Crystal, System, Theory, Remark, Result
interstitial F in a non-crystalline In-Ga-Zn mixed oxide (In:Ga:Zn = 2:1:2 by moles of metal), "fluoride site at q = -1, bond lengths F–Zn 2.06 and 2.14 Å, F–In 2.10 Å, E_F at the CBM, referenced to ½F2", r²SCAN, a learned potential made the glass; not checked against measurements; one site in one model; includes a lasting rearrangement of the glass, formation energy (charge -1) -2.84 eV
MoO adsorbed on the silicon-terminated (112) face of tetragonal MoSi2 already covered with 12.1 oxygen atoms per square nanometer, in-plane cell area 1.24 nm², RPBE//rev-vdW-DF2, "the same calculation in rev-vdW-DF2 missed its lab check on clean surfaces; the surface itself rearranges; the layer rearranges into a higher form than its reference, and a lower one may exist; an adsorbed atom has sunk below the surface; the layer has a lower arrangement that the search missed; may include a further rebuilding of the surface", "formation energy (against Mo(s), H2O(g) and H2(g)) 1.02 eV; change in adsorption energy from the clean surface (positive if weaker) 1.57 eV"
adsorbate cyclo[C(CH2CH3)(SiCl)CHCHCHCH] on a NiSi(111) slab with Ni and Si both in the terminating layer, -, r2SCAN+rVV10//rev-vdW-DF2, "the same calculation in rev-vdW-DF2 missed its lab check; the surface itself rearranges; some starts fell apart, so it may be short-lived", "formation energy (against CH4(g), SiH4(g), HCl(g) and H2(g)) 4.85 eV"
Co(0001) with adsorbed CoHCl, -, rev-vdW-DF2, this method missed its lab check, formation energy (against Co(s) and HCl(g)) -0.84 eV